DFT results

| Formula | Space group | System | Theory | Result |
|---|---|---|---|---|
| wurtzite GaN | P63mc | In on Ga's site next to Li on Ga's site, charge 0, spin 1, about C1 symmetry, nucleus: Ga with 4 N at 1.93 to 1.95 Å, 3.32 Å from the atom with the most spin | r2SCAN on HSE06 geometries | quadrupole coupling eQVzz/h of ⁶⁹Ga 11.6 MHz; net spin on the atom (in its Voronoi cell) -0.006 electrons |
| β-Ga2O3 | C2/m | Ti on Ga's site, charge 0, spin 1/2, on the Ga site with 6 O at a mean 2.00 Å, about Cs symmetry, nucleus: Ga with 4 O at 1.82 to 1.86 Å, 3.32 Å from the atom with the most spin, mean of 2 alike | DFT-HSE06 | quadrupole coupling eQVzz/h of ⁶⁹Ga 14.7 MHz; field-gradient asymmetry η 0.89; net spin on the atom (in its Voronoi cell) 0.003 electrons; net s spin on the atom (in its PAW sphere) 0.002 electrons; net p spin on the atom (in its PAW sphere) 0.002 electrons |